Simulation summary

Task: estimate the rev-vdW-DF2 result for an ordered monolayer of the phosphonic acid C8H19O3P (R-PO(OH)2 → RPO3H* + H*, R = octyl, H* on a surface anion) on bare (0001) surface of α-Al2O3 (Γ = 5.11 molecules nm⁻², 1/cell) (remark: this kind of calculation missed its lab check; such changes were mostly too negative; protons moved, so the layer isn't quite the equation's product; includes a rearrangement of the surface).
Answer: change in work function on coating (the step in the vacuum level, with no band bending) -0.22 eV

Q: What does rev-vdW-DF2 give for an ordered monolayer of the thiol C2H6S (R-SH → RS* + ½ H2, R = ethyl) on Cu(111) (clean surface) (Γ = 3.64 molecules nm⁻², 1/cell) (remark: this kind of calculation missed its lab check; without the metal adatoms that real thiolates bind; such changes were mostly too negative)?
A: The change in work function on coating is -1.10 eV.